formula	symmetry	case	theory	remark	result
SrMn2As2	P-3m1, #164	-	BLYP	-	total magnetic moment per atom 0.0 μ_B/atom
MnAs2O6	P-31m, #162	-	DFT-PBEsol	-	mean atomic volume 11 A^3/atom
Sr2PbTiO6	P4mm, #99	-	DFT (LDA)	doubtful: it relaxed to a cell whose proportions differ from the given one's by over 8%	harmonic mean of the directional hole effective masses 1.469 m_0
YSeH	P-6m2	-1.2% uniaxial strain along [11-20]	PET-OMAD-S+D3(BJ) (machine-learned potential)	-	lowest zone-centre optic mode frequency (negative when imaginary) 207.8 cm⁻¹